{"compound": "HfAl2ZnN4", "space_group": "P63mc, #186", "method": "DFT (r2SCAN)", "average volume per atom [Å³/atom]": 11.2}